cubic LiGaC [F-43m] | WC (remark: without LO-TO splitting) | highest optical phonon frequency at Γ: 534 cm^-1
TaNi5 [Cmmm] | PBEsol | cell volume per atom: 11 Å^3/atom
monoclinic MoSnO₂ [C2/m] | rVV10 | cell volume per atom: 15 Å^3/atom
Mg2ZnC3N6 [C2/m], at 8 GPa | r2SCAN | cell volume per atom: 10 Å^3/atom